First-principles data

Within HSE06, Mn3Fe2Sn(PO4)6 (space group P1, No. 1) is found to have a calculated minimum direct energy gap of 1.21 eV and a bandgap calculated with spin–orbit coupling (SOC) of 1.21 eV. Within r2SCAN+rVV10, KNp2Br6 (space group C2/m) is found to have a calculated minimum direct energy gap of 0.49 eV. Na3YPu2S6 (space group C2/m) was studied in HSE06, where its calculated minimum direct energy gap equals 2.43 eV. Y7CoCl12 (space group R-3) was studied in r2SCAN+rVV10, where its calculated minimum direct energy gap equals 0.40 eV.